DFT results

Formula & Case & Method & Remark & Hf 4f7/2 CLS relative to the substrate component [eV] & Initial-state contribution to the substrate-referenced hafnium 4f7/2 binding-energy shift [eV] & Screening component of the substrate-referenced hafnium 4f7/2 binding-energy shift [eV] \\
\hline
amorphous HfO2 bearing 6.7 OH groups per square nanometer & surface Hf atom (bonded to 5 O, and to O and Cl of the adsorbate; 3.0 Å below the adsorbate-free surface's top heavy atom) beside reacted SOCl2 (split into ClO2S (with O from the slab, on Hf) and Cl (on Hf)), 0.84 nm⁻² coverage & r2SCAN ΔSCF on r2SCAN+rVV10 geometries & its lab check passed, but had no case like this; one small patch, and a learned potential made the glass; other products may be lower; less sure for a transition metal in a compound & 0.57 & 0.57 & 0.00 \\